Calculated properties

Formula & Symmetry & System & Method & Remark & Lattice thermal conductivity at 300 K (perpendicular to c) [W/(m K)] & Lattice thermal conductivity at 300 K (along c) [W/(m K)] \\
\hline
4H-SiC & P6$_3$mc & substitutional tellurium impurity at the carbon site, 4H polytype, quasi-cubic (k) C site, neutral, 1e20 defects/cm³ & PBEsol (partly with r2SCAN force constants) + T-matrix and Boltzmann transport & the same calculation in r2SCAN missed its lab check; from a small supercell, whose images affect the defect strongly & 129 & 116 \\